Computed values

Crystal & Symmetry & System & Functional & Remark & Result & experimental value \\
\hline
CaAuInGa & C2/m & at 4.5 GPa & PET-OMat-S (machine-learned potential) & - & volume 21.0 Å³/atom & - \\
Be$_4$MgSe$_4$Te & Imm2, no. 44 & - & PBEsol & - & calculated smallest direct gap 1.565 eV & - \\
GaInAsN & P3m1, no. 156 & - & PBEsol & - & volume 18.9 Å³/atom & - \\
Mg$_2$ZrS$_3$O & Cm, no. 8 & - & PBEsol & without LO-TO splitting & highest zone-center phonon 528 cm-1 & - \\
MgHgZn$_2$S$_4$ (magnesium mercury zinc sulfide) & P3m1, no. 156 & - & LDA & - & formation energy -0.86 eV/atom & - \\
intermetallic Sr$_2$Cu$_2$In & Immm, no. 71 & - & r²SCAN & - & density 5.426 g/cm³; mean distance to the nearest neighbour 2.872 Å; lattice constant a 4.436 Å; lattice constant b 6.020 Å; lattice constant c 9.560 Å; mean distance from the In site to its 4 nearest neighbours 2.810 Å & - \\
GeBi$_4$Te$_7$ & P$\bar{3}$m1, no. 164 & sheared by +4.5% between the [1$\bar{1}$00] and [0001] axes & B3PW91 & - & calculated band gap 1.33 eV & unstrained GeBi4Te7 (P-3m1): band gap 0.22 eV (0 K) \\
tungsten(VI) oxide (WO$_3$) & P$\bar{4}$2$_1$m, no. 113 & (100) in-plane biaxial strain of -2.25% & r²SCAN & - & lowest optical phonon at the zone centre (negative if imaginary) 59.39 cm⁻¹ & - \\
NiCuAs (nickel copper arsenide) & P4/nmm, no. 129 & - & GAM & - & volume 13.7 Å³/atom & - \\
Sn$_3$Si$_2$ (tin silicide) & Imm2, no. 44 & - & LDA & - & density of states within about 0.2 eV of the Fermi level 0.073 states/eV per atom & - \\
silicon carbide (SiC) & Cmmm, no. 65 & (001) in-plane biaxial strain of +0.8% & rev-vdW-DF2 & - & energy relative to the unstrained cell 1.505 meV/atom; mean in-plane stress, positive in tension 2.096 GPa & - \\
intermetallic MnCuZn$_6$ & P4/mmm, no. 123 & - & PBEsol+SOC & - & magnetic moment 0.38 μB/atom & - \\
HfVTa4Nb4 & P-1 & - & PET-OMAD-S (machine-learned potential) & - & volume 17.5 Å³/atom & - \\
intermetallic Ag$_7$Sn & Fm$\bar{3}$m, no. 225 & - & HSE12 & - & density of states within about 0.2 eV of the Fermi level 0.242 states/eV per atom & - \\
BeCdSeTe & Cc, no. 9 & - & SevenNet-0 (machine-learned potential) & - & formation energy -0.54 eV/atom & - \\
RbCdLaF$_6$ (rubidium cadmium lanthanum fluoride) & P312, no. 149 & - & PBEsol & - & shear modulus (Hill average) 8.86 GPa; Young's modulus (Hill average) 23.48 GPa; elastic constant C11 50.24 GPa; elastic constant C12 31.40 GPa; elastic constant C13 15.78 GPa & - \\